DFT results

CsRb3Ga4S8 in C2
functional: r2SCAN0
remark: doubtful: it includes the strain energy of another functional's geometry
energy of mixing from CsGaS2 and RbGaS2 in the C2/c structure: 2.231 meV/atom

Cs3RbGa4S8 in C2
functional: PBE
energy of mixing from CsGaS2 and RbGaS2 in the C2/c structure: 1.875 meV/atom